DFT results

| crystal | symmetry | theory | density of states within about 0.2 eV of the Fermi level [states/eV per atom] |
|---|---|---|---|
| Nb4GeSiN2 | P-6m2, No. 187 | HSE | 0.393 |